Pd3P2S8 (P-3m1), As substituting for P, 1-in-4 replacement
functional: PBE+D3(BJ)
ΔE_sub: 1.12 eV

Si2CGe (Pmm2), P substituting for Si (next to 2 C), 1-in-16 replacement
functional: DFT (PBE)
ΔE_sub: 0.75 eV

beta-Ge3N4 (P63/m), Sb substituting for Ge, 1 in 12
functional: DFT (PBE)
ΔE_sub: 3.31 eV

intermetallic Hf5Zr (P-6m2), W substituting for Hf (site 2 of 3), 1-in-20 replacement
functional: DFT (r2SCAN)
remark: doubtful: it includes the strain energy of another functional's geometry
ΔE_sub: 1.49 eV

SiTiN2 (R-3m), Mo substituting for Ti, 1-in-7 replacement
functional: PET-OMat-S (machine-learned potential)
ΔE_sub: 2.15 eV

InGaAl2N4 (P-42m), Zn substituting for Al, 1 in 8
functional: DFT (PBEsol)
ΔE_sub: 4.13 eV

layered hexagonal AlN (P63/mmc), O substituting for N, 1 in 24
functional: WC
remark: doubtful: it includes the strain energy of another functional's geometry
ΔE_sub: 0.67 eV

ordered HfS0.5Se0.5Te (Cm), Br substituting for S (site 2 of 2), 1-in-4 replacement
functional: PBE+D3(BJ)
ΔE_sub: 0.47 eV

molybdenum boride (MoB) (C2/c), Mn substituting for Mo, 1-in-14 replacement
functional: SevenNet-l3i5 (machine-learned potential)
ΔE_sub: 0.44 eV

δ′-NbN (P63/mmc), O substituting for N, 1-in-18 replacement
functional: DFT (LDA)
remark: doubtful: it includes the strain energy of another functional's geometry
ΔE_sub: -0.48 eV

VWN2 (Pmm2), Ti substituting for V, 1 in 8
functional: DFT (PBEsol)
ΔE_sub: -1.34 eV

trigonal BaSi2 (P-3m1), La substituting for Ba, 1 in 9
functional: PET-MAD-S 1.6 (machine-learned potential)
ΔE_sub: -0.19 eV